Computed values

1. interstitial N2 molecule in a-InZnO with In:Zn = 1:3, site beside a cavity, molecular N2 when q = 0, no metal–N bond at either end, n-type limit with EF at the CBM, vs. N2 gas: DFT-r2SCAN (remark: a learned potential made the glass; not checked against measurements; without dispersion; one site in one model) formation energy in charge state 0 1.53 eV
2. amorphous TiO2 with 4.1 OH per nm², reaction O-H* + RuCpEt(CO)2 → O-RuEt(CO)2* + CpH (RuCpEt(CO)2 = dicarbonyl(cyclopentadienyl)(ethyl)ruthenium), 1.46 nm² cell: ωB97M-V//r2SCAN+rVV10 (remark: r2SCAN+rVV10 missed its lab check on barriers; a higher saddle may lie on the way; one patch of a glass that a learned potential made) reaction barrier from the adsorbed state 1.78 eV, saddle-point energy relative to the isolated reactants 0.75 eV
3. GaAs (space group #216), substitutional Sc on the Ga sublattice at an anti-phase boundary on (110), slid along the fault plane from the ideal geometry, net charge 0, vs. the equivalent bulk site: PBEsol on rescaled r2SCAN geometries (VASP) (remark: not checked against measurements; the reference site may not be converged) relative energy of the site adjacent to 1 Ga and 3 As atoms at a distance of 0.9 Å from the middle of the fault 0.708 eV, site energy at 3.0 Å from the fault center with 4 As neighbors -0.100 eV
4. C16 CuAl2, Ir substituting for Cu: RPBE (remark: not checked against measurements) trace of the relaxation volume tensor 3.4 Å^3, dE_f/dε for biaxial strain in the (001) plane, tension positive -25 meV/%, slope of defect formation energy vs. axial tensile strain, uniaxial stress in the [100] direction -8 meV/%
5. O(2×2)/Ru(0001) surface with hcp-site O at 1/4 ML coverage, Ru atom (in C10H9Ru; bonded to 10 C) of the adsorbed product of the step RuCp2 → C10H9Ru* + H* (RuCp2 dissociates at a C-H bond of a ring), adsorption density 0.99 nm⁻²: RPBE ΔSCF on r2SCAN+rVV10 geometries (remark: its lab check passed, but had no case like this; the product may have lower forms; less sure for a transition metal in a compound) Ru 3d5/2 core-electron binding energy (CEBE) from EF on a scale anchored to one measured line 280.07 eV, ΔEB(Ru 3d5/2) relative to the substrate line 0.08 eV
6. deposition of RhSi(s) from RhH(PF3)4(g) and 1/3 Si3H8(g), releasing 4 PF3(g) and 11/6 H2(g): CCSD(T) with measured sublimation enthalpies and rev-vdW-DF2's formation energy of the solid enthalpy change of the reaction at 298 K -0.08 eV
7. ordered Sc0.125Al0.875N (space group #8), Ti substituting for Sc, ordered compound, μi set to the pure elements: rev-vdW-DF2 with HSE06 band edges (remark: not checked against measurements) formation energy for EF in the middle of the band gap -0.04 eV, ground-state defect charge for EF − EV = Eg/2 1 e
8. (2×1)-reconstructed Si0.5Ge0.5(100) surface with each dimer atom terminated by one hydrogen atom, etch step (*Ge)2(*GeH)Si(OH) + H2O(g) → (*Ge)2Si(OH)2 + *GeH2 (H2O breaking the Si-Ge dimer bond), Si center, neighbors before reaction O (1.66 Å), Ge (2.39 Å), Ge (2.39 Å) and Ge (2.46 Å), scission of the 2.46 Å bond, 1.22 nm² cell: RPBE//r2SCAN+rVV10 (remark: r2SCAN+rVV10 missed its lab check on barriers; one random arrangement of the alloy) activation energy Ea with respect to the adsorbed reactant state 1.44 eV, ΔETS vs. isolated reactants 1.26 eV, Ea (reverse) 1.58 eV
9. the gas-phase dissociative electron attachment e⁻ + RuMeF3 → RuF3⁻ + CH3: CCSD(T)//ωB97X-D3(BJ) (remark: not checked against measurements; a ground state's spin is unsure) thermochemical reaction threshold ΔE(0 K) -1.02 eV
10. amorphous In-Zn-O with In:Zn = 1:1, O atom (bonded to 2 In and 2 Zn at 1.93 to 2.26 Å), defect-free quenched configuration #2: DFT-r2SCAN (remark: such values missed their lab check; a learned potential made the glass) ¹⁷O quadrupolar coupling constant C_Q 2.50 MHz, EFG asymmetry parameter η 0.32
11. isolated S atom on suspended monolayer h-BN with one N monovacancy, penetration transition state, optimized defect has two distinct faces, one denoted upper: RPBE-D3(0) on r2SCAN+rVV10 geometries total spin magnetic moment 1 μB
12. 4H-SiC (space group P63mc), P on C's site next to a vacancy of C, 4H polytype, charge +2, spin 1/2, on the quasi-cubic site of C and the quasi-cubic site of C, about C1 symmetry, nucleus: Si with 3 C at 1.87 to 1.91 Å and 1 Si at 2.63 Å, 3.31 Å from the atom with the most spin: DFT-HSE06 Voronoi spin population of the atom 0.077 electrons, s-projected spin magnetization within the atom's PAW sphere 0.003 electrons, p-orbital spin population in the atom's PAW sphere 0.020 electrons, d-orbital spin population in the atom's PAW sphere 0.012 electrons